Computed values

low-density non-crystalline InGaZnO4 (mass density 4.75 g/cm³), Zn atom (bonded to 4 O; 3.39 Å from the defect) at interstitial H (charge +1; as a hydroxyl; nearest metals Zn at 2.4 Å, Zn at 2.4 Å, Ga at 2.7 Å, In at 2.9 Å and Zn at 3.4 Å) | HSE06 on r2SCAN geometries (remark: such values missed their lab check; a learned potential made the glass; the sign means little, as η is near 1) | ⁶⁷Zn quadrupole coupling constant (C_Q) -34.3 MHz